Computed values

Within HSE06 on r2SCAN geometries, an O atom (bonded to 2 Ga and 1 Zn at 1.89 to 2.03 Å) in a-InGaZnO4 (cooling rate 270 K/ps) (defect-free quenched configuration #7) (remark: such values missed their lab check; a learned potential made the glass; the sign means little, as η is near 1) is found to have a quadrupole coupling C_Q of ¹⁷O of 5.14 MHz.